Calculated properties

Ba2LaSbO6 (space group R-3) (-1.5% biaxial strain in the (0001) plane, other dimensions held) was studied in DFT-PBEsol, where its mean distance to the nearest neighbour equals 2.163 Å, its shortest distance from O to its first shell of neighbours equals 1.992 Å and its longest distance from O to its first shell of neighbours equals 1.992 Å. MgPb4Te7Zn2 (space group Imm2) (in the MgCd4Zn2Te7 lattice) was studied in DFT-r2SCAN, where its mean distance to the nearest neighbour equals 2.731 Å and its mean distance from the Pb site to its 4 nearest neighbours equals 2.951 Å. Au5Mo (space group P-62m) (biaxially strained by +2% in the (0001) plane, cell otherwise fixed) was studied in DFT-r2SCAN, where its mean distance to the nearest neighbour equals 2.856 Å, its shortest distance from Au to its first shell of neighbours equals 2.798 Å and its longest distance from Au to its first shell of neighbours equals 2.979 Å. Within DFT-HSE06, Ga2HfMgO6 (space group R3) (uniaxial strain ∥ [0001]: +3%, transverse dimensions constant) is found to have a mean distance to the nearest neighbour of 1.954 Å, a shortest distance from Mg to its first shell of neighbours of 2.082 Å and a longest distance from Mg to its first shell of neighbours of 2.152 Å.